compound	symmetry	functional	remark	heat of formation [eV per atom]
AgAuCu2In8	I4/mmm	AM05	doubtful: it includes the strain energy of another functional's geometry	0.0
Nb3Mo2Ru	Cmmm	MACE-MPA-0 (machine-learned potential)	-	-0.2